{"formula": "gas-phase dissociation SiMe3(OtBu) → SiMe2(OtBu) + CH3", "xc": "PBE0-D3(BJ)//ωB97X-D3(BJ)", "remark": "not checked against measurements", "BDE(0 K) [eV]": 3.79}